Calculations on holes in K₄PdP₂S₈ [P1̄, No. 2] with r²SCAN with spin–orbit coupling yield a Seebeck coefficient S at T = 300 K and doping concentration 1e+18 cm⁻³ of 687 μV K⁻¹, a Seebeck coefficient S at T = 300 K and doping concentration 1e+19 cm⁻³ of 489 μV K⁻¹, a Seebeck coefficient S at T = 300 K and doping concentration 1e+20 cm⁻³ of 292 μV K⁻¹ and a Seebeck coefficient S at T = 300 K and doping concentration 1e+21 cm⁻³ of 109 μV K⁻¹.
Calculations on holes in CaO₂ (calcium peroxide) [Immm, No. 71] with r²SCAN with spin–orbit coupling yield a peak relaxation-time-normalized power factor at 300 K of 12 ×10¹⁰ W/(m K² s), a peak relaxation-time-normalized power factor at 600 K of 38 ×10¹⁰ W/(m K² s) and a peak relaxation-time-normalized power factor at 900 K of 63 ×10¹⁰ W/(m K² s).
Calculations on rutile-type chromium dioxide with DFT (r2SCAN) yield a μ_Cr of 1.83 μ_B and a μ_O of -0.11 μ_B.
With HSE06 with spin–orbit coupling, we obtain for electrons in ZnCrO4 [Cmcm] a Seebeck coefficient S at T = 900 K and doping concentration 1e+18 cm⁻³ of -794 μV K⁻¹, a Seebeck coefficient S at T = 900 K and doping concentration 1e+19 cm⁻³ of -596 μV K⁻¹, a Seebeck coefficient S at T = 900 K and doping concentration 1e+20 cm⁻³ of -398 μV K⁻¹ and a Seebeck coefficient S at T = 900 K and doping concentration 1e+21 cm⁻³ of -210 μV K⁻¹.
With r²SCAN+U and HSE06, we obtain for β1-potassium hexafluorouranate(IV) a maximum effective transverse piezoelectric coefficient e_31,f of 0.39 C/m2 and a maximum thin-film energy harvesting figure of merit of 2.9 GPa.
Calculations on KAsF₆ (potassium hexafluoroarsenate) [R3̄m, No. 166] with hybrid DFT (HSE06) yield an ε_inf of 1.91, an index of refraction (n) of 1.38, a Δn of 0.012, a below-gap reflectance of 0.026 and an α_el of 6.27 Å³ per formula unit.
With r²SCAN with spin–orbit coupling, we obtain for holes in FeRuTe₄ [P2/m, No. 10] (remark: The undoped crystal's own electrons and holes change the coefficient by 10 μV/K or more up to 10¹⁹ per cm³ at 600 K and up to 10²⁰ at 900 K, and the second set's often at heavier doping and lower temperature too. Those values hang on the gap, and on giving electrons and holes the same relaxation time. r2SCAN usually makes a gap too narrow) a peak relaxation-time-normalized power factor at 300 K of 4.9 ×10¹⁰ W/(m K² s), a peak relaxation-time-normalized power factor at 600 K of 12 ×10¹⁰ W/(m K² s) and a peak relaxation-time-normalized power factor at 900 K of 22 ×10¹⁰ W/(m K² s).
With r²SCAN with spin–orbit coupling, we obtain for conduction electrons in Ba₂CaGa₂As₄ [C2/m, No. 12] (remark: The undoped crystal's own electrons and holes change the coefficient by 10 μV/K or more up to 10¹⁸ per cm³ at 300 K, up to 10¹⁹ at 600 K and up to 10²⁰ at 900 K, and the second set's often at heavier doping and lower temperature too. Those values hang on the gap, and on giving electrons and holes the same relaxation time. r2SCAN usually makes a gap too narrow. HSE06 gives these bands a gap of 0.52 eV) a largest ratio of power factor to scattering time at 300 K with a thermopower of at least 100 μV/K in magnitude of 10 ×10¹⁰ W/(m K² s).
Calculations on ZrVF₆ [Fm3̄m, No. 225] with r²SCAN+U yield a maximum phonon frequency of 639 1/cm, a highest zone-center longitudinal optical phonon frequency of 639 1/cm, a DOS-weighted average phonon frequency ω_av of 274 1/cm, a Debye temperature from the mean phonon frequency of 525 K, a largest gap in the phonon spectrum of 156 1/cm and an energy of zero-point lattice vibrations of 50.9 meV/atom.
With DFT (r2SCAN), we obtain for NiRhP [P4/nmm] a temperature coefficient of resistance (TCR) at 300 K of 0.37 % per K, a 77 K resistivity of 3.2 μΩ·cm, a 8 nm wire resistivity at 300 K along the best of three axes of 60 μΩ·cm, a current-weighted MFP at 300 K of 17 nm, a Drude relaxation time at 300 K of 25 fs and an electronic contribution to the thermal conductivity at 300 K (Wiedemann–Franz law) of 38 W/m·K.
With DFT (r2SCAN), we obtain for double perovskite LiBa2ReO6 [Fm-3m] a vibrational frequency with the highest IR intensity of 247 1/cm, a maximum IR mode intensity of 3344 km/mol, a total infrared intensity of 8741 km/mol and a maximum polar-mode LO frequency ω_LO of 719 1/cm.
With HSE06 with spin–orbit coupling, we obtain for conduction electrons in Sb₂F₇ [P2₁/m, No. 11] a Seebeck coefficient S at T = 900 K and doping concentration 1e+18 cm⁻³ of -748 μV K⁻¹, a Seebeck coefficient S at T = 900 K and doping concentration 1e+19 cm⁻³ of -549 μV K⁻¹, a Seebeck coefficient S at T = 900 K and doping concentration 1e+20 cm⁻³ of -351 μV K⁻¹ and a Seebeck coefficient S at T = 900 K and doping concentration 1e+21 cm⁻³ of -149 μV K⁻¹.
With r²SCAN with spin–orbit coupling, we obtain for electrons in C7H7CaNO6 [C2/c] (remark: The electrons are so heavy that they may hop rather than move in bands, which the calculation assumes) a Seebeck coefficient S at T = 600 K and doping concentration 1e+18 cm⁻³ of -772 μV K⁻¹, a Seebeck coefficient S at T = 600 K and doping concentration 1e+19 cm⁻³ of -574 μV K⁻¹, a Seebeck coefficient S at T = 600 K and doping concentration 1e+20 cm⁻³ of -375 μV K⁻¹ and a Seebeck coefficient S at T = 600 K and doping concentration 1e+21 cm⁻³ of -177 μV K⁻¹.
Calculations on NiO2 [P63mc] with r²SCAN+U+rVV10 and r²SCAN+U yield a Fröhlich coupling constant α for electrons of 0.265, an electron-polaron binding energy E_b of 22 meV, an electron polaron effective mass of 0.90 m0, an α_h of 0.587, a polaron binding energy for holes of 50 meV and a hole polaron effective mass of 4.3 m0.
Calculations on SrLaMgNbO₆ [I4̄, No. 82] with DFT (r2SCAN) yield a NN Nb–O separation of 1.98 Å, a NN Mg–O separation of 2.05 Å, a NN La–O separation of 2.47 Å and a NN Sr–O separation of 2.59 Å.
Calculations on CeSe₂S [P2₁/m, No. 11] (T = 300 K) with r²SCAN+rVV10 yield a 50% thermal conductivity accumulation frequency at 100 nm grain size of 48 1/cm and a 90% thermal conductivity accumulation frequency at 100 nm grain size of 136 1/cm.
With r²SCAN+U, we obtain for quadruple perovskite DyCu₃Fe₄O₁₂ [Im3̄, No. 204] a maximum phonon frequency of 643 1/cm, a highest zone-center longitudinal optical phonon frequency of 611 1/cm, a DOS-weighted average phonon frequency ω_av of 362 1/cm, a Debye temperature from the mean phonon frequency of 694 K, a largest gap in the phonon spectrum of 19 1/cm and an energy of zero-point lattice vibrations of 67.3 meV/atom.
With DFT (r2SCAN), we obtain for orthorhombic silver gallium sulfide a mean onsite force constant of the silver atoms of 47 N/m, a mean onsite force constant of the gallium atoms of 176 N/m and a mean onsite force constant of the sulfur atoms of 148 N/m.
Calculations on K₂Co(SeO₄)₂·2H₂O [P1̄, No. 2] with r²SCAN+U yield a mean onsite force constant of the potassium atoms of 41 N/m, a mean onsite force constant of the cobalt atoms of 177 N/m, a mean onsite force constant of the hydrogen atoms of 268 N/m, a mean onsite force constant of the selenium atoms of 942 N/m and a mean onsite force constant of the oxygen atoms of 318 N/m.
Calculations on Sn₂O(CN₂) (tin(II) oxide carbodiimide) [Pccn, No. 56] with DFT (r2SCAN) yield a dν/dP of the highest-wavenumber mode of 3.5 cm-1/GPa, a Grueneisen coefficient of the highest-lying vibrational mode of 0.04, a minimum mode Grüneisen parameter for frequencies at or above 50 cm-1 of -0.16 and a volumetric elastic modulus of 22 GPa.
Calculations on Ag₂InGaO₄ [P3̄m1, No. 164] (T = 600 K) with DFT (r2SCAN) yield a cubic-to-harmonic force ratio in percent at classical thermal displacements of 26, a 100 × τ_4ph⁻¹/τ_total⁻¹ for heat-carrying modes of 20 and a tunnelling contribution as a percentage of thermal conductivity of 7.
Calculations on Bi₂Sb₂Te₃Se₃ [R3m, No. 160] with r²SCAN+rVV10 yield a maximum phonon frequency of 185 1/cm, a DOS-weighted average phonon frequency ω_av of 96 1/cm, a Debye temperature from the mean phonon frequency of 184 K, a largest gap in the phonon spectrum of 0 1/cm, an energy of zero-point lattice vibrations of 17.8 meV/atom and a specific heat at constant volume at 298 K of 0.191 J/g·K.
With HSE06 with spin–orbit coupling, we obtain for holes in Ba₂ZrTiN₄ [P4mm, No. 99] a largest ratio of power factor to scattering time at 300 K with a thermopower of at least 100 μV/K in magnitude of 25 ×10¹⁰ W/(m K² s).
With r²SCAN with spin–orbit coupling, we obtain for holes in La₃WN₅ [I4/mcm, No. 140] (remark: The undoped crystal's own electrons and holes change the coefficient by 10 μV/K or more up to 10¹⁸ per cm³ at 900 K, and the second set's often at heavier doping and lower temperature too. Those values hang on the gap, and on giving electrons and holes the same relaxation time. r2SCAN usually makes a gap too narrow. HSE06 gives these bands a gap of 1.57 eV) a Seebeck coefficient S at T = 300 K and doping concentration 1e+18 cm⁻³ of 649 μV K⁻¹, a Seebeck coefficient S at T = 300 K and doping concentration 1e+19 cm⁻³ of 452 μV K⁻¹, a Seebeck coefficient S at T = 300 K and doping concentration 1e+20 cm⁻³ of 262 μV K⁻¹ and a Seebeck coefficient S at T = 300 K and doping concentration 1e+21 cm⁻³ of 104 μV K⁻¹.